Simulation summary

LDA gives SnGeSe2 (Pmn21) (biaxially strained by +1.2% in the (010) plane) a volume of 24.1 Å³ per atom. r2SCAN predicts that SrBi2Cr2O7 (C2) has a net moment of 0.00 μB per atom. PBE+U predicts that Ba4MnFeO6 (Cc) has a volume of 18.2 Å³ per atom. LDA gives Ru3Rh (Pm-3m) a lowest optical phonon at the zone centre (negative if imaginary) of 141.5 cm⁻¹. PBE+U predicts that Sr2LuNi3O8 (P4/mmm) has a volume of 11.9 Å³ per atom. LDA predicts that CuPt-type InGaP2 (biaxially strained by +3% in the (0001) plane) has a hole mass (harmonic mean over directions) of 0.346 m_e, an energy relative to the unstrained cell of 19.01 meV/atom and a mean in-plane stress, positive in tension of 4.486 GPa. PBEsol gives InScGaAlSe6 (R3) a volume of 22.7 Å³ per atom. SCAN gives Cs4Ge3S3 (Fmm2) (remark: doubtful: it includes the strain energy of another functional's geometry) an energy of formation of -0.67 eV per atom. PBEsol gives SnO2 (P3221) (remark: doubtful: it includes the strain energy of another functional's geometry) an energy of formation of -1.36 eV per atom. In experiments on SnO2 (tetragonal, P42/mnm), the formation enthalpy is -580.7 kJ/mol (298 K). PBE predicts that a sheet of MoS2 (in-plane strain: -0.8%, biaxial) (remark: without LO-TO splitting) has a top optical phonon of 466 cm⁻¹. optB86b-vdW predicts that IrRhCo2 (Cm) (+2% strain along [010], no Poisson relaxation) has a density of states within about 0.2 eV of the Fermi level of 1.479 states/eV per atom, a mean Fermi velocity of 3.017 10⁵ m/s, a spin polarisation near the Fermi level of -7.60 % and a largest spin moment on one atom of 1.196 μB. PBE gives ScInN2 (R-3m) a hole mass (harmonic mean over directions) of 0.411 m_e. PBEsol predicts that Pt5InPb (P4/mmm) has a volume of 17.8 Å³ per atom. LDA gives BaPbZr2O6 (Cmmm) (remark: without LO-TO splitting) a top optical phonon of 779 cm⁻¹. HSE06@PBE gives InGaAlAs3 (Cm) a calculated band gap of 1.28 eV. PBE+rVV10L gives Ag2PdSn (P3m1) (fixed Ag2CuSn cell) a density of states within about 0.2 eV of the Fermi level of 0.308 states/eV per atom. LDA gives a sheet of InTe (in-plane strain: +0.5%, biaxial) an ionization potential of 5.59 eV. PBE predicts that GaAlN2 (P-6m2) has a volume of 10.9 Å³ per atom. GFN1-xTB (tight binding) predicts that r-BN has a bulk modulus of 126 GPa. Experiment gives it a bulk modulus of 33.4 GPa (rhombohedral, energy-dispersive XRD). PBE0@PBE gives KLiBi2O6 (R32) (P = 9 GPa) a calculated smallest direct gap of 1.899 eV. PBE gives AuGaO2 (P63/mmc) a shear modulus (Hill average) of 54.24 GPa, a Young's modulus (Hill average) of 145.4 GPa, an elastic constant C11 of 223.1 GPa, an elastic constant C12 of 90.24 GPa, an elastic constant C13 of 95.96 GPa and an elastic constant C33 of 399.8 GPa. PBE predicts that ScAl3O6 (R32) (R32 ordered phase, 38% dissimilar pairs) (remark: doubtful: it includes the strain energy of another functional's geometry) has an energy of formation of -3.08 eV per atom. r2SCAN gives Hf3AlC2 MAX phase (P63/mmc) an energy of formation of -0.94 eV per atom. revPBE predicts that Pt2Ni2GeSi3 (Pm) has a density of states within about 0.2 eV of the Fermi level of 0.312 states/eV per atom.